Relaxed structures from a DFT study of OH adsorbed on Ir(111) precovered with 2.9 PF3 per nm²

They can include metastable forms and reference structures, such as a clean host or a free molecule. Learned potentials proposed many of the starting structures, and made any amorphous part.

A slab (F9HIr96OP3), relaxed in rev-vdW-DF2 with the first 64 atoms held:
110
Lattice="10.9144 0 0 -5.4572 9.4522 0 0 0 27.5" pbc="T T F"
Ir 1.364 0.788 6
Ir 4.093 0.788 6
Ir 6.822 0.788 6
Ir 9.55 0.788 6
Ir 0 3.151 6
Ir 2.729 3.151 6
Ir 5.457 3.151 6
Ir 8.186 3.151 6
Ir -1.364 5.514 6
Ir 1.364 5.514 6
Ir 4.093 5.514 6
Ir 6.822 5.514 6
Ir -2.729 7.877 6
Ir 0 7.877 6
Ir 2.729 7.877 6
Ir 5.457 7.877 6
Ir 0 0 8.228
Ir 2.729 0 8.228
Ir 5.457 0 8.228
Ir 8.186 0 8.228
Ir -1.364 2.363 8.228
Ir 1.364 2.363 8.228
Ir 4.093 2.363 8.228
Ir 6.822 2.363 8.228
Ir -2.729 4.726 8.228
Ir 0 4.726 8.228
Ir 2.729 4.726 8.228
Ir 5.457 4.726 8.228
Ir -4.093 7.089 8.228
Ir -1.364 7.089 8.228
Ir 1.364 7.089 8.228
Ir 4.093 7.089 8.228
Ir 0 1.575 10.456
Ir 2.729 1.575 10.456
Ir 5.457 1.575 10.456
Ir 8.186 1.575 10.456
Ir -1.364 3.938 10.456
Ir 1.364 3.938 10.456
Ir 4.093 3.938 10.456
Ir 6.822 3.938 10.456
Ir -2.729 6.301 10.456
Ir 0 6.301 10.456
Ir 2.729 6.301 10.456
Ir 5.457 6.301 10.456
Ir -4.093 8.665 10.456
Ir -1.364 8.665 10.456
Ir 1.364 8.665 10.456
Ir 4.093 8.665 10.456
Ir 1.364 0.788 12.684
Ir 4.093 0.788 12.684
Ir 6.822 0.788 12.684
Ir 9.55 0.788 12.684
Ir 0 3.151 12.684
Ir 2.729 3.151 12.684
Ir 5.457 3.151 12.684
Ir 8.186 3.151 12.684
Ir -1.364 5.514 12.684
Ir 1.364 5.514 12.684
Ir 4.093 5.514 12.684
Ir 6.822 5.514 12.684
Ir -2.729 7.877 12.684
Ir 0 7.877 12.684
Ir 2.729 7.877 12.684
Ir 5.457 7.877 12.684
Ir 0.004 0.011 14.917
Ir 2.736 0.021 14.948
Ir 1.363 2.349 14.929
Ir -1.352 2.356 14.9
Ir 4.091 2.355 14.88
Ir 6.829 2.358 14.887
Ir -2.727 4.733 14.886
Ir 0.006 4.726 14.878
Ir 2.733 4.73 14.925
Ir 5.424 4.713 14.931
Ir -4.097 7.1 14.898
Ir -1.364 7.108 14.904
Ir 1.369 7.084 14.902
Ir 4.082 7.082 14.91
Ir -0.009 9.434 14.903
Ir 2.737 9.442 14.888
Ir 5.533 1.556 17.034
Ir 1.303 3.967 17.04
Ir 2.766 1.595 17.11
Ir 8.181 1.572 17.063
Ir 4.14 3.898 17.13
Ir 6.846 3.936 17.074
Ir -1.377 3.957 17.063
Ir -2.735 6.282 17.066
Ir -0.004 6.279 17.064
Ir 5.488 6.291 17.07
Ir -4.098 8.634 17.075
Ir 1.388 8.669 17.063
Ir 4.097 8.656 17.067
Ir -0.007 1.572 17.312
Ir 2.736 6.301 17.315
Ir -1.355 8.652 17.3
O 3.479 2.712 18.805
H 2.739 3.13 19.295
P -0.157 1.545 19.458
P 2.785 6.359 19.46
P -1.345 8.649 19.457
F 5.131 0.115 20.221
F 10.718 0.173 20.222
F 9.53 2.222 20.166
F 4.159 6.475 20.212
F -1.064 7.308 20.228
F 2.017 7.489 20.238
F -2.647 9.074 20.231
F 0.978 2.234 20.319
F 2.211 5.123 20.267

A slab (F9HIr96OP3), relaxed in rev-vdW-DF2 with the first 64 atoms held:
110
Lattice="10.9144 0 0 -5.4572 9.4522 0 0 0 27.5" pbc="T T F"
Ir 1.364 0.788 6
Ir 4.093 0.788 6
Ir 6.822 0.788 6
Ir 9.55 0.788 6
Ir 0 3.151 6
Ir 2.729 3.151 6
Ir 5.457 3.151 6
Ir 8.186 3.151 6
Ir -1.364 5.514 6
Ir 1.364 5.514 6
Ir 4.093 5.514 6
Ir 6.822 5.514 6
Ir -2.729 7.877 6
Ir 0 7.877 6
Ir 2.729 7.877 6
Ir 5.457 7.877 6
Ir 0 0 8.228
Ir 2.729 0 8.228
Ir 5.457 0 8.228
Ir 8.186 0 8.228
Ir -1.364 2.363 8.228
Ir 1.364 2.363 8.228
Ir 4.093 2.363 8.228
Ir 6.822 2.363 8.228
Ir -2.729 4.726 8.228
Ir 0 4.726 8.228
Ir 2.729 4.726 8.228
Ir 5.457 4.726 8.228
Ir -4.093 7.089 8.228
Ir -1.364 7.089 8.228
Ir 1.364 7.089 8.228
Ir 4.093 7.089 8.228
Ir 0 1.575 10.456
Ir 2.729 1.575 10.456
Ir 5.457 1.575 10.456
Ir 8.186 1.575 10.456
Ir -1.364 3.938 10.456
Ir 1.364 3.938 10.456
Ir 4.093 3.938 10.456
Ir 6.822 3.938 10.456
Ir -2.729 6.301 10.456
Ir 0 6.301 10.456
Ir 2.729 6.301 10.456
Ir 5.457 6.301 10.456
Ir -4.093 8.665 10.456
Ir -1.364 8.665 10.456
Ir 1.364 8.665 10.456
Ir 4.093 8.665 10.456
Ir 1.364 0.788 12.684
Ir 4.093 0.788 12.684
Ir 6.822 0.788 12.684
Ir 9.55 0.788 12.684
Ir 0 3.151 12.684
Ir 2.729 3.151 12.684
Ir 5.457 3.151 12.684
Ir 8.186 3.151 12.684
Ir -1.364 5.514 12.684
Ir 1.364 5.514 12.684
Ir 4.093 5.514 12.684
Ir 6.822 5.514 12.684
Ir -2.729 7.877 12.684
Ir 0 7.877 12.684
Ir 2.729 7.877 12.684
Ir 5.457 7.877 12.684
Ir 0.006 0.009 14.912
Ir -1.348 2.353 14.905
Ir 1.362 2.354 14.912
Ir 4.089 2.363 14.912
Ir 6.823 2.356 14.892
Ir -2.721 4.727 14.89
Ir 0.017 4.726 14.888
Ir 5.433 4.712 14.92
Ir -4.093 7.089 14.894
Ir -1.354 7.101 14.907
Ir 1.373 7.08 14.903
Ir 4.086 7.08 14.908
Ir -2.717 9.448 14.899
Ir -0.009 9.435 14.905
Ir 2.736 9.444 14.888
Ir 2.748 4.721 14.951
Ir 2.741 1.565 17.06
Ir 5.491 1.565 17.055
Ir 8.176 1.571 17.069
Ir 1.344 3.934 17.066
Ir 6.856 3.935 17.068
Ir -1.366 3.952 17.066
Ir -2.73 6.279 17.063
Ir 0.003 6.272 17.065
Ir 5.496 6.308 17.062
Ir -4.093 8.636 17.065
Ir 1.384 8.681 17.06
Ir 4.096 8.663 17.062
Ir 4.117 3.924 17.157
Ir 0.003 1.572 17.301
Ir 2.734 6.319 17.301
Ir -1.359 8.654 17.299
O 4.181 3.88 19.142
P 0.005 1.591 19.456
H 4.008 2.971 19.456
P 2.75 6.446 19.467
P -1.417 8.632 19.452
F 2.13 7.743 20.117
F 10.538 0.282 20.236
F 1.343 1.923 20.219
F -0.934 2.59 20.22
F 4.107 6.464 20.242
F -0.759 7.441 20.236
F -2.807 8.629 20.188
F 4.701 0.367 20.25
F 1.965 5.391 20.317

A slab (F9HIr96OP3), relaxed in rev-vdW-DF2 with the first 64 atoms held:
110
Lattice="10.9144 0 0 -5.4572 9.4522 0 0 0 27.5" pbc="T T F"
Ir 1.364 0.788 6
Ir 4.093 0.788 6
Ir 6.822 0.788 6
Ir 9.55 0.788 6
Ir 0 3.151 6
Ir 2.729 3.151 6
Ir 5.457 3.151 6
Ir 8.186 3.151 6
Ir -1.364 5.514 6
Ir 1.364 5.514 6
Ir 4.093 5.514 6
Ir 6.822 5.514 6
Ir -2.729 7.877 6
Ir 0 7.877 6
Ir 2.729 7.877 6
Ir 5.457 7.877 6
Ir 0 0 8.228
Ir 2.729 0 8.228
Ir 5.457 0 8.228
Ir 8.186 0 8.228
Ir -1.364 2.363 8.228
Ir 1.364 2.363 8.228
Ir 4.093 2.363 8.228
Ir 6.822 2.363 8.228
Ir -2.729 4.726 8.228
Ir 0 4.726 8.228
Ir 2.729 4.726 8.228
Ir 5.457 4.726 8.228
Ir -4.093 7.089 8.228
Ir -1.364 7.089 8.228
Ir 1.364 7.089 8.228
Ir 4.093 7.089 8.228
Ir 0 1.575 10.456
Ir 2.729 1.575 10.456
Ir 5.457 1.575 10.456
Ir 8.186 1.575 10.456
Ir -1.364 3.938 10.456
Ir 1.364 3.938 10.456
Ir 4.093 3.938 10.456
Ir 6.822 3.938 10.456
Ir -2.729 6.301 10.456
Ir 0 6.301 10.456
Ir 2.729 6.301 10.456
Ir 5.457 6.301 10.456
Ir -4.093 8.665 10.456
Ir -1.364 8.665 10.456
Ir 1.364 8.665 10.456
Ir 4.093 8.665 10.456
Ir 1.364 0.788 12.684
Ir 4.093 0.788 12.684
Ir 6.822 0.788 12.684
Ir 9.55 0.788 12.684
Ir 0 3.151 12.684
Ir 2.729 3.151 12.684
Ir 5.457 3.151 12.684
Ir 8.186 3.151 12.684
Ir -1.364 5.514 12.684
Ir 1.364 5.514 12.684
Ir 4.093 5.514 12.684
Ir 6.822 5.514 12.684
Ir -2.729 7.877 12.684
Ir 0 7.877 12.684
Ir 2.729 7.877 12.684
Ir 5.457 7.877 12.684
Ir 1.376 2.346 14.904
Ir 4.11 2.353 14.879
Ir 6.828 2.37 14.905
Ir 9.547 2.356 14.883
Ir -0.011 4.732 14.882
Ir 2.749 4.724 14.904
Ir 8.171 4.724 14.906
Ir -4.092 7.089 14.886
Ir -1.37 7.102 14.906
Ir 1.368 7.096 14.883
Ir 4.099 7.099 14.915
Ir -0.004 9.443 14.905
Ir 2.737 9.447 14.909
Ir 5.451 9.442 14.917
Ir 2.738 0.011 14.953
Ir 5.451 4.712 14.952
Ir 5.512 1.541 17.04
Ir 1.322 3.962 17.037
Ir -0.001 1.591 17.076
Ir 2.748 1.593 17.115
Ir 8.212 1.576 17.063
Ir -1.335 3.934 17.061
Ir 4.087 3.915 17.118
Ir -2.733 6.301 17.07
Ir 0.019 6.278 17.064
Ir 2.714 6.293 17.071
Ir 5.469 6.303 17.075
Ir 1.381 8.641 17.065
Ir -4.084 8.653 17.075
Ir 6.844 3.935 17.303
Ir -1.35 8.646 17.307
Ir 4.11 8.655 17.313
O 3.449 2.742 18.821
H 2.686 3.177 19.259
P 6.864 3.925 19.457
P -1.325 8.591 19.461
P 4.089 8.656 19.465
F 8.936 0.433 20.231
F 6.404 2.634 20.222
F 8.216 4.167 20.22
F 5.983 4.971 20.233
F -1.516 7.213 20.195
F 3.323 7.517 20.229
F 5.451 8.566 20.245
F -0.041 9.073 20.228
F -2.391 9.414 20.267

A slab (F9HIr96OP3), relaxed in rev-vdW-DF2 with the first 64 atoms held:
110
Lattice="10.9144 0 0 -5.4572 9.4522 0 0 0 27.5" pbc="T T F"
Ir 1.364 0.788 6
Ir 4.093 0.788 6
Ir 6.822 0.788 6
Ir 9.55 0.788 6
Ir 0 3.151 6
Ir 2.729 3.151 6
Ir 5.457 3.151 6
Ir 8.186 3.151 6
Ir -1.364 5.514 6
Ir 1.364 5.514 6
Ir 4.093 5.514 6
Ir 6.822 5.514 6
Ir -2.729 7.877 6
Ir 0 7.877 6
Ir 2.729 7.877 6
Ir 5.457 7.877 6
Ir 0 0 8.228
Ir 2.729 0 8.228
Ir 5.457 0 8.228
Ir 8.186 0 8.228
Ir -1.364 2.363 8.228
Ir 1.364 2.363 8.228
Ir 4.093 2.363 8.228
Ir 6.822 2.363 8.228
Ir -2.729 4.726 8.228
Ir 0 4.726 8.228
Ir 2.729 4.726 8.228
Ir 5.457 4.726 8.228
Ir -4.093 7.089 8.228
Ir -1.364 7.089 8.228
Ir 1.364 7.089 8.228
Ir 4.093 7.089 8.228
Ir 0 1.575 10.456
Ir 2.729 1.575 10.456
Ir 5.457 1.575 10.456
Ir 8.186 1.575 10.456
Ir -1.364 3.938 10.456
Ir 1.364 3.938 10.456
Ir 4.093 3.938 10.456
Ir 6.822 3.938 10.456
Ir -2.729 6.301 10.456
Ir 0 6.301 10.456
Ir 2.729 6.301 10.456
Ir 5.457 6.301 10.456
Ir -4.093 8.665 10.456
Ir -1.364 8.665 10.456
Ir 1.364 8.665 10.456
Ir 4.093 8.665 10.456
Ir 1.364 0.788 12.684
Ir 4.093 0.788 12.684
Ir 6.822 0.788 12.684
Ir 9.55 0.788 12.684
Ir 0 3.151 12.684
Ir 2.729 3.151 12.684
Ir 5.457 3.151 12.684
Ir 8.186 3.151 12.684
Ir -1.364 5.514 12.684
Ir 1.364 5.514 12.684
Ir 4.093 5.514 12.684
Ir 6.822 5.514 12.684
Ir -2.729 7.877 12.684
Ir 0 7.877 12.684
Ir 2.729 7.877 12.684
Ir 5.457 7.877 12.684
Ir -1.358 2.381 14.897
Ir 1.368 2.369 14.892
Ir 4.103 2.353 14.897
Ir 6.833 2.358 14.878
Ir -0.014 4.728 14.908
Ir 2.722 4.742 14.892
Ir 5.465 4.724 14.899
Ir 8.182 4.711 14.947
Ir -4.087 7.083 14.9
Ir -1.357 7.095 14.911
Ir 1.362 7.079 14.906
Ir 4.08 7.077 14.903
Ir -5.451 9.448 14.895
Ir -2.71 9.448 14.907
Ir 2.728 9.442 14.889
Ir 5.449 0.009 14.961
Ir 8.24 1.524 17.036
Ir 4.061 3.946 17.029
Ir 0.031 1.555 17.069
Ir 2.72 1.592 17.072
Ir 5.504 1.593 17.112
Ir 1.38 3.92 17.06
Ir 6.811 3.921 17.12
Ir -2.746 6.307 17.07
Ir 0.003 6.294 17.065
Ir 5.481 6.305 17.076
Ir -4.101 8.659 17.067
Ir 1.4 8.667 17.072
Ir 4.118 8.668 17.06
Ir -1.352 3.927 17.299
Ir 2.739 6.304 17.302
Ir -1.362 8.665 17.297
O 6.2 2.755 18.825
H 5.439 3.185 19.271
P -1.361 3.84 19.455
P 2.817 6.314 19.453
P -1.39 8.697 19.453
F 9.4 2.448 20.167
F 3.069 4.961 20.222
F 3.909 7.178 20.183
F -1.408 7.341 20.249
F -2.581 9.401 20.201
F -0.211 9.39 20.226
F -0.107 4.356 20.253
F -2.468 4.617 20.251
F 1.571 6.806 20.274
